{"formula": "Al2CdHfO6", "sg": "P-3m1", "xc": "HSE06@PBE", "theoretical bandgap [eV]": 3.4}
{"formula": "AlLu2O6Sc", "sg": "R3", "xc": "HSE", "theoretical bandgap [eV]": 6.5}
{"formula": "MgZnPI", "sg": "P3m1", "case": "(11-20) surface, 6.4 Å film", "xc": "GGA-PBEsol", "theoretical bandgap [eV]": 1.6}
{"formula": "Al3As2P", "sg": "Cm", "xc": "HSE06@PBE", "theoretical bandgap [eV]": 2.1}